## Ca2Pb3Sn2Sb (space group P-4m2)
LDA results
near-Fermi-level density of states (DOS, window half-width ≈ 0.4 eV): 0.497 states/eV per atom

## SiO2, (0001) film, about 9 Å thick, with Se for the outermost O
revTPSS results
ionisation energy: 6.56 eV

## TiSnS2Te2 (space group P3m1), Bi substituting for Sn, 1 in 4
PET-OMat-S (machine-learned potential) results
remark: doubtful: it includes the strain energy of another functional's geometry
substitutional energy: 0.40 eV

## MnP-type NiGe, (010) facet, 6.8 Å film
LDA results
near-Fermi-level density of states (DOS, window half-width ≈ 0.2 eV): 0.453 states/eV per atom